Computed values

1. InGaAlN3 (P3m1), -1.6% (0001) biaxial strain: PBEsol elastic constant C33 388.9 GPa, elastic constant C44 63.19 GPa, energy relative to the unstrained cell 7.853 meV/atom, mean in-plane stress, positive in tension -6.143 GPa, Poisson's ratio (Hill average) 0.307, longitudinal speed of sound in a polycrystal 7.125 km/s
2. β-cristobalite SiO2 (I-42d), +1.5% biaxial strain in the (001) plane: PBEsol elastic constant C33 77.87 GPa, elastic constant C44 19.34 GPa, energy relative to the unstrained cell 0.693 meV/atom, mean in-plane stress, positive in tension 0.607 GPa, Poisson's ratio (Hill average) 0.047, longitudinal speed of sound in a polycrystal 5.287 km/s; vs lab value: unstrained SiO2 (amorphous, fused quartz): longitudinal speed of sound 5.96 km/s (isotropic glass); unstrained SiO2 (amorphous, vitreous): Poisson's ratio 0.17 (298 K)
3. ScGaPAs (R3m), constrained to the InGaPAs lattice: PBEsol elastic constant C33 113.6 GPa, elastic constant C44 0.64 GPa, Poisson's ratio (Hill average) 0.445
4. TaWMoN3 (P3m1): PBEsol elastic constant C33 741.5 GPa, elastic constant C44 133.9 GPa, Drude plasma energy (mean over directions) 5.582 eV, Drude plasma energy (in the basal plane) 5.839 eV, Drude plasma energy (along c) 5.029 eV, resistivity times mean free path, ρλ (mean over directions) 8.328 10⁻¹⁶ Ω m²
5. Y2InN3 (P-3m1): PBEsol elastic constant C33 311.9 GPa, elastic constant C44 80.62 GPa, Poisson's ratio (Hill average) 0.267, longitudinal speed of sound in a polycrystal 6.643 km/s, transverse speed of sound in a polycrystal 3.746 km/s, elastic Debye temperature 519.0 K
6. chalcopyrite AgAlTe2: PBEsol elastic constant C33 62.70 GPa, elastic constant C44 23.80 GPa, Poisson's ratio (Hill average) 0.343, longitudinal speed of sound in a polycrystal 3.687 km/s, transverse speed of sound in a polycrystal 1.803 km/s, elastic Debye temperature 194.2 K
7. Li3In2 (R-3m): PBEsol elastic constant C33 82.21 GPa, elastic constant C44 20.31 GPa, Poisson's ratio (Hill average) 0.215, longitudinal speed of sound in a polycrystal 3.834 km/s, transverse speed of sound in a polycrystal 2.309 km/s, elastic Debye temperature 288.0 K
8. BaLi5 (P6/mmm): PBEsol elastic constant C33 17.22 GPa, elastic constant C44 4.69 GPa, Drude plasma energy (mean over directions) 3.404 eV, Drude plasma energy (in the basal plane) 2.513 eV, Drude plasma energy (along c) 4.705 eV, resistivity times mean free path, ρλ (mean over directions) 18.72 10⁻¹⁶ Ω m²
9. HfW3Al2C2 (P3m1): PBEsol elastic constant C33 338.0 GPa, elastic constant C44 152.2 GPa, Poisson's ratio (Hill average) 0.245, longitudinal speed of sound in a polycrystal 5.492 km/s, transverse speed of sound in a polycrystal 3.193 km/s, elastic Debye temperature 440.5 K
10. WSi3C4 (P3m1): GFN1-xTB (tight binding) elastic constant C33 401.5 GPa, elastic constant C44 78.69 GPa, Poisson's ratio (Hill average) 0.281, longitudinal speed of sound in a polycrystal 7.579 km/s, transverse speed of sound in a polycrystal 4.180 km/s, elastic Debye temperature 607.8 K
11. Ba2CuO2Cl (R-3m): PBEsol elastic constant C33 66.01 GPa, elastic constant C44 14.05 GPa, Poisson's ratio (Hill average) 0.356, longitudinal speed of sound in a polycrystal 3.851 km/s, transverse speed of sound in a polycrystal 1.819 km/s, elastic Debye temperature 210.6 K
12. AlB2-type YB2 (P6/mmm): PBEsol elastic constant C33 348.1 GPa, elastic constant C44 171.5 GPa, Poisson's ratio (Hill average) 0.146, longitudinal speed of sound in a polycrystal 8.642 km/s, transverse speed of sound in a polycrystal 5.566 km/s, elastic Debye temperature 798.5 K
13. NaInSe2 (R-3m): PBEsol elastic constant C33 61.05 GPa, elastic constant C44 23.05 GPa, Poisson's ratio (Hill average) 0.249, longitudinal speed of sound in a polycrystal 3.834 km/s, transverse speed of sound in a polycrystal 2.215 km/s, elastic Debye temperature 254.8 K
14. MgZn2O3 (P3m1), +1% uniaxial strain along [0001]: PBEsol elastic constant C33 229.6 GPa, elastic constant C44 34.25 GPa, energy relative to the unstrained cell 0.475 meV/atom, uniaxial stress, positive in tension 1.783 GPa, Poisson's ratio (Hill average) 0.361, longitudinal speed of sound in a polycrystal 6.330 km/s
15. ScYAlN3 (P3m1): PBEsol elastic constant C33 428.9 GPa, elastic constant C44 124.9 GPa, Poisson's ratio (Hill average) 0.248, longitudinal speed of sound in a polycrystal 8.570 km/s, transverse speed of sound in a polycrystal 4.960 km/s, elastic Debye temperature 731.6 K
16. hexagonal diamond (C): PBEsol elastic constant C33 1337 GPa, elastic constant C44 462.0 GPa, Poisson's ratio (Hill average) 0.076, Vickers hardness (empirical estimate) 80.45 GPa, longitudinal speed of sound in a polycrystal 18.12 km/s, transverse speed of sound in a polycrystal 12.27 km/s; vs lab value: C (cubic, Fd-3m): Poisson's ratio 0.0704 (298 K); C (diamond, Fd-3m): microindentation hardness 10060 kgf/mm², longitudinal speed of sound 18 km/s (293 K), transverse speed of sound 12.8 km/s